First-principles data

At the r²SCAN level, MoF3 [R-3c, #167] (remark: not the ground state) shows a theoretical band gap of 2.01 eV.
At the PBEsol level, BaLaBS4 [C2/m, #12] shows a mean electron effective mass of 0.79 electron masses.
According to LDA, In2ZrF6 [P-3m1] (-1.2% biaxial strain in the (0001) plane) has a volume of 16.0 Å³ per atom.
At the r²SCAN level, Mo2RhNi [Pmmm, #47] shows a volume of 13.8 Å³ per atom.
At the PET-MAD-S 1.6 (machine-learned potential) level, Ta2WRu3 [Amm2, #38] shows a volume of 15.5 Å³ per atom.
At the LDA level, Heusler MnRh2Al shows a lowest optical phonon at the zone centre (negative if imaginary) of 204.1 cm⁻¹.
At the LDA level, ordered In0.5Ga0.5S0.25Se0.75 [Cm, #8] shows a hole mass (harmonic mean over directions) of 0.162 m_e, a shear modulus (Hill average) of 17.89 GPa, a Young's modulus (Hill average) of 45.09 GPa and a Poisson's ratio (Hill average) of 0.260.
At the BLYP level, Mg4PdCu [I422, #97] (remark: doubtful) shows a density of states within about 0.2 eV of the Fermi level of 0.442 states/eV per atom.
At the r²SCAN+D3(BJ)-ATM level, CsAcSeTe [R3m, #160] (-1.6% uniaxial strain along [0001]) shows a theoretical band gap of 2.33 eV.
At the PBEsol level, KRbSe [F-43m, #216] shows a lowest optical phonon at the zone centre (negative if imaginary) of 97.45 cm⁻¹, a mean electronic relative permittivity of 3.393, a long-wavelength refractive index (mean over directions) of 1.842 and a birefringence (extraordinary less ordinary index) of 0.000.
According to LDA, Ru2Ni3Ag [P4/mmm] has a volume of 12.1 Å³ per atom.
At the r²SCAN level, MoCu [Pmma] (on the lattice of MoPt) shows a density of states within about 0.2 eV of the Fermi level of 0.743 states/eV per atom, a mean Fermi velocity of 3.936 10⁵ m/s, a Drude plasma energy (mean over directions) of 5.345 eV and a resistivity times mean free path, ρλ (mean over directions) of 8.814 10⁻¹⁶ Ω m².
At the SG4 level, Rb2CsNbSe4 [I-42m, #121] (remark: without LO-TO splitting) shows a highest zone-center phonon frequency of 315 cm⁻¹.
At the PBEsol level, Rb3OBr [Pm-3m, #221] shows a lowest optical phonon at the zone centre (negative if imaginary) of 21.08 cm⁻¹.
According to PBEsol, MoNi3Zn2 [P4/mmm, #123] has a lowest optical phonon at the zone centre (negative if imaginary) of 107.7 cm⁻¹, a resistivity from phonons at 300 K (in the basal plane) of 13.77 μΩ cm, a resistivity from phonons at 300 K (along c) of 13.08 μΩ cm, an electron-phonon coupling constant λ of 0.297 and an electrons' mean free path at 300 K of 8.421 nm.
At the PET-OMat-S (machine-learned potential) level, LaTaN2Se [P4mm] shows a volume of 19.2 Å³ per atom.